Computed values

- YSAG (Al3O12Sc2Y3), neutral Y-on-Sc antisite, supercell size: 80 atoms: DD-PBE0 theoretical widest gap near the Fermi level 7.030 eV, theoretical gap between filled and empty levels 7.030 eV; vs measured: undoped Al3O12Sc2Y3 (garnet, Ia-3d): band gap = 6.0 eV (298 K)
- CsTlTe in P3m1, Hg substituting for Tl, 1 in 9: evGW0@r2SCAN theoretical gap between filled and empty levels 1.122 eV
- Sr2Ni3 in P-3m1, (11-20) surface, 8.1 Å film: r2SCAN mean distance to the nearest neighbour 2.475 Å, distance between the film's outermost nuclei 6.471 Å, shortest distance between two atoms 2.298 Å
- CrW2(001) surface in Cmcm, 10.9 Å slab: r2SCAN density of states within about 0.2 eV of the Fermi level 0.705 states/eV per atom
- Rb4SSe in P4/mmm: LDA (remark: doubtful) hole mass (harmonic mean over directions) 2.616 m_e
- GaSb(11-20) surface in R-3m, 8.7 Å slab: r2SCAN electron affinity 4.15 eV; vs measured: GaSb (zinc blende, F-43m): electron affinity = 4.06 eV
- monoclinic FOSc(010) surface, 5.1 Å slab: HSE06 electron affinity 1.18 eV
- Al2N3Ti5 in R-3m: mBEEF density of states within about 0.4 eV of the Fermi level 0.434 states/eV per atom
- Pb2SSe(110) surface in I41/amd, 4.2 Å slab: PET-MAD-S 1.6 (machine-learned potential) surface energy 0.22 J/m²
- SrScAgTe3 in P21/m, (100) surface, 16.2 Å film: HISS+SOC theoretical band gap 1.38 eV
- AuSn(110) surface in Pnma, 9.9 Å slab: PET-OMat-S (machine-learned potential) surface energy 0.44 J/m²
- Ir4Cu3O12 in Im-3, neutral Cu-on-Ir antisite, 38-atom cell, from the pure elements: HSE06 (remark: doubtful: it includes the strain energy of another functional's geometry) formation energy 2.02 eV
- Cu2Nb3 in I4/mmm: HSE06 density of states within about 0.4 eV of the Fermi level 0.408 states/eV per atom
- BiNY2 in P4/nmm: HSE06 theoretical band gap 0.00 eV
- GaIn2Te3(110) surface in I4/mmm, 6.1 Å slab: PET-OMAD-S (machine-learned potential) surface energy 0.13 J/m²
- La3Rh2In3 in C2/m, (010) surface, 9.6 Å film: HSE06 theoretical band gap 0.00 eV